First-principles data

compound & symmetry & system & theory & remark & substitution energy [eV] \\
\hline
K$_4$Cl$_3$Br & R$\bar{3}$m & Ba$_\text{K}$ (next to 6 Cl), +1% biaxial strain in the (0001) plane (cubic {111}), 1 in 16 substituted & DFT-PBE & doubtful: it includes the strain energy of another functional's geometry & 1.01 \\
Ge$_2$Si$_3$ & C2/m & In$_\text{Ge}$ (next to 3 Ge and 1 Si), substituted fraction x = 1/12 & SevenNet-0 (machine-learned potential) & - & 0.66 \\
MoWSe$_4$ & P$\bar{6}$m2 & vanadium atom occupying a Mo lattice site, biaxial ε$_∥$ = +2.4% on (0001), doping level 1/4 & PET-OMat-S+D3(BJ) (machine-learned potential) & - & -0.18 \\
VLiO$_2$ & P4/mmm & Mg$_\text{Li}$, substituted fraction x = 1/8 & DFT-PBEsol & - & -0.04 \\